Compound, Space group, Case, Theory, Remark, Result, expt.
monoclinic ordered Hf0.5Zr0.5S1.5Se0.5, "Cm, No. 8", "2D sheet, 2-layer-thick film", LDA, doubtful, electron affinity 5.40 eV, -
rhombohedral InSbSeTe2, "R3m, No. 160", "Mg replacing Sb, 25% Mg-doped", rev-vdW-DF2, -, calculated electronic gap between occupied and empty levels 0.000 eV; calculated widest gap in the density of states around EF 0.204 eV, -
orthorhombic ordered Cd0.25Mg0.5Zn0.25Se0.5Te0.5, "Cmm2, No. 35", -, PET-OMAD-S+D3(BJ) (machine-learned potential), -, incompressibility 48 GPa, -
monoclinic HfO2 (010), -, 10.3 Å thick layer, TPSS, -, electron affinity 1.56 eV, HfO2 (phase not stated): electron affinity = 2.5 eV
LiSr2ReO6, I4/m, -, GGA-PBEsol, -, average ε∞ 4.949, -
orthorhombic Ni2Ge, "Pnma, No. 62", -, PET-OMat-S (machine-learned potential), -, average volume per atom 11.9 A^3/atom, -
rhombohedral ordered Cd0.2Zn0.8S0.6Te0.4, "R3m, No. 160", -, Stillinger-Weber (force field), -, incompressibility 91 GPa, -
BN, P-6m2, "sheet, 2 layers", r²SCAN+rVV10, doubtful, electron affinity 1.06 eV, "BN (cubic, F-43m): electron affinity = -0.3 eV"
CdBiO2Cl, P21/m, "sheet, 2 layers", LDA, -, calculated minimum direct band gap 2.927 eV, -
triclinic Li4SiO4, "P-1, No. 2", -, GGA-PBE, -, unit-cell parameter a 5.052 angstrom; b 5.057 angstrom; unit-cell parameter c 7.568 angstrom, -
Pb, -, "thin (0001)-oriented layer, ~12 Å thick, outermost Pb replaced by In", revPBE, doubtful, electronic DOS in a window of about ±0.2 eV centered on the Fermi energy 0.654 states/eV per atom, -
rhombohedral NaLuS2 (11-20), "R-3m, No. 166", 3.8 Å thick layer, LDA, -, surface energy γ 0.84 J/m^2, -
rhombohedral InAlCTe, "R3m, No. 160", -, GGA-PBEsol, -, unit-cell parameter a 3.576 angstrom; unit-cell parameter c 21.87 angstrom, -
tetragonal YScN2 (100), "P4/nmm, No. 129", 5.0 Å thick layer, r²SCAN, -, average nearest-neighbour interatomic distance 2.185 angstrom; geometric slab thickness excluding atomic radii 3.295 angstrom; min. internuclear distance 2.089 angstrom, -
tetragonal SrSbBi, "P4/nmm, No. 129", -, LAK, -, electronic DOS in a window of about ±0.4 eV centered on the Fermi energy 0.344 states/eV per atom, -
trigonal Cs3Sn2PbBr9, "P-3m1, No. 164", -, GGA-PBEsol, -, heat of formation -1.38 eV per atom, -
rhombohedral AlB3SbAs3, "R3m, No. 160", -, GGA-PBEsol, -, crystallographic density Dx 4.950 g/cm³; average nearest-neighbour interatomic distance 2.185 angstrom; unit-cell parameter a 7.295 angstrom; unit-cell parameter c 8.864 angstrom; avg. distance from Sb to its 4 NNs 2.323 angstrom; avg. distance from As to its 4 NNs 2.203 angstrom, -
trigonal InGaAlN3, "P3m1, No. 156", "Hg replacing In (site 1 of 2), substituted fraction x = 1/6", SevenNet-0 (machine-learned potential), -, substitution energy E_sub 2.78 eV, -
rhombohedral Zn2Ti3O8, "R-3m, No. 166", "neutral antisite Zn on the Ti sublattice, 26-atom simulation cell", GGA-PBEsol, "doubtful: the moment doesn't fit the electron count, so bands are partly filled on this k-mesh", calculated widest gap in the density of states around EF 1.528 eV; calculated electronic gap between occupied and empty levels 0.000 eV, -
orthorhombic ordered Ta0.5Nb0.5Sb (010), "Imm2, No. 44", 3.7 Å thick layer, GGA-PBE, -, work function 4.70 eV, -
HfTiO4, I41/a, -, optB88-vdW, -, average volume per atom 10.8 A^3/atom, -
chalcopyrite MgGeP2 (110), -, 6.1 Å thick layer, GGA-PBEsol, -, ionization energy 5.31 eV, -
RbKW2O6, Fm-3m, -, r²SCAN+rVV10, -, average volume per atom 12.3 A^3/atom, -
Mg2Hg2Se3Te, P3m1, -, GGA-PBE, -, calculated electronic gap between occupied and empty levels 0.020 eV, -